Simulation summary

| compound | symmetry | case | method | formation energy [eV/atom] |
|---|---|---|---|---|
| As₂TiZr | #187 | 9% unlike-species pairs, P6̄m2 ordering | DFT-PBEsol | -1.09 |